Formula	System	Functional	Remark	Result
H interstitial in amorphous In-Sn-Zn-O (In:Sn:Zn = 1:1:1)	simulation cell of 150 atoms, sample ID 3	HSE06 + transition-state theory with r2SCAN prefactors	a learned potential made the glass; the activation energy is too high, to judge by measurements on In-Ga-Zn oxides	log10 of the defect's diffusivity in cm²/s (charge +1, at 100 °C) -16.6; log10 of the defect's diffusivity in cm²/s (charge +1, at 200 °C) -13.8; log10 of the defect's diffusivity in cm²/s (charge +1, at 300 °C) -11.9; log10 of the defect's diffusivity in cm²/s (charge +1, at 400 °C) -10.6
H interstitial in amorphous In-Ga-Zn-O (In:Ga:Zn = 2:1:1)	simulation cell of 171 atoms, sample ID 4	HSE06 + transition-state theory with r2SCAN prefactors	a learned potential made the glass; the activation energy is too high, to judge by measurements	log10 of the defect's diffusivity in cm²/s (charge +1, at 100 °C) -16.6
H interstitial in amorphous Sn-Zn-O (Sn:Zn = 1:1)	simulation cell of 155 atoms, sample ID 4	DD-PBE0 + transition-state theory with r2SCAN prefactors	a learned potential made the glass; the activation energy is too high, to judge by measurements on In-Ga-Zn oxides	log10 of the defect's diffusivity in cm²/s (charge +1, at 100 °C) -18.0; log10 of the defect's diffusivity in cm²/s (charge +1, at 200 °C) -14.6; log10 of the defect's diffusivity in cm²/s (charge +1, at 300 °C) -12.4; log10 of the defect's diffusivity in cm²/s (charge +1, at 400 °C) -10.8
H interstitial in amorphous In-W-O (In:W = 5:1)	simulation cell of 165 atoms, sample ID 2	DD-PBE0 + transition-state theory with r2SCAN prefactors	a learned potential made the glass; the activation energy is too high, to judge by measurements on In-Ga-Zn oxides	log10 of the defect's diffusivity in cm²/s (at 100 °C, Fermi level at the conduction band minimum, with trapping at charge -1) -23.7; log10 of the defect's diffusivity in cm²/s (at 200 °C, Fermi level at the conduction band minimum, with trapping at charge -1) -18.9; log10 of the defect's diffusivity in cm²/s (at 300 °C, Fermi level at the conduction band minimum, with trapping at charge -1) -15.8; log10 of the defect's diffusivity in cm²/s (at 400 °C, Fermi level at the conduction band minimum, with trapping at charge -1) -13.7